{"formula": "indium gallium oxide (amorphous, 1 In per 2 Ga)", "case": "Ga atom (bonded to 6 O; 3.97 Å from the defect) at interstitial H (charge -1; as H on metal; nearest metals In at 1.8 Å, Ga at 2.1 Å, Ga at 3.1 Å, Ga at 3.4 Å and Ga at 3.7 Å)", "xc": "r2SCAN", "remark": "such values missed their lab check; a learned potential made the glass; usually not the lowest form at this charge", "⁷¹Ga quadrupolar coupling constant C_Q [MHz]": 13.2, "asymmetry parameter of the nuclear quadrupole interaction": 0.46}
{"formula": "glassy InGaZnO4", "case": "Ga atom (bonded to 5 O; 3.59 Å from the defect) at an O vacancy holding two H (charge +2; as one H on metal and a hydroxyl; the missing O was bonded to 1 Ga and 3 Zn; nearest metals Zn at 1.8 Å, Zn at 1.9 Å, Zn at 2.7 Å, Ga at 3.1 Å and In at 3.4 Å)", "xc": "LAK on r2SCAN geometries", "remark": "such values missed their lab check; a learned potential made the glass", "⁷¹Ga quadrupolar coupling constant C_Q [MHz]": 23.0}
{"formula": "amorphous In-Ga-Zn-O (In:Ga:Zn = 1:3:2)", "case": "Ga atom (bonded to 4 O at 1.83 to 1.86 Å) (the higher in coupling of 2 such), pristine, quenched model 2", "xc": "LAK on r2SCAN geometries", "remark": "such values missed their lab check; a learned potential made the glass", "⁷¹Ga quadrupolar coupling constant C_Q [MHz]": 19.6}
{"formula": "glassy Ga2O3", "case": "Ga atom (bonded to 4 O; 2.57 Å from the defect) at interstitial H (charge -1; as H on metal; nearest metals Ga at 1.6 Å, Ga at 2.4 Å, Ga at 2.6 Å, Ga at 2.9 Å and Ga at 2.9 Å)", "xc": "r2SCAN", "remark": "such values missed their lab check; a learned potential made the glass; the structure isn't a minimum in HSE06; usually not the lowest form at this charge", "⁷¹Ga quadrupolar coupling constant C_Q [MHz]": 21.6, "asymmetry parameter of the nuclear quadrupole interaction": 0.54}
{"formula": "amorphous In-Ga-Zn-O (In:Ga:Zn = 1:1:2)", "case": "Ga atom (bonded to 4 O; 2.37 Å from the defect) at interstitial H (charge -1; as a hydroxyl; nearest metals Ga at 2.4 Å, In at 2.7 Å, In at 2.8 Å, Zn at 3.0 Å and In at 3.0 Å)", "xc": "r2SCAN", "remark": "such values missed their lab check; a learned potential made the glass; it may ionize in a larger cell; metals trap two of the electrons, and in HSE06 such forms are almost never as stable as charge +1; includes a lasting rearrangement of the glass", "⁷¹Ga quadrupolar coupling constant C_Q [MHz]": -17.1, "asymmetry parameter of the nuclear quadrupole interaction": 0.46}
{"formula": "amorphous In-Ga-Zn-O (In:Ga:Zn = 3:1:1)", "case": "Ga atom (bonded to 4 O at 1.83 to 1.90 Å), pristine, quenched model 4", "xc": "LAK on r2SCAN geometries", "remark": "such values missed their lab check; a learned potential made the glass; the sign means little, as η is near 1", "⁷¹Ga quadrupolar coupling constant C_Q [MHz]": -12.9}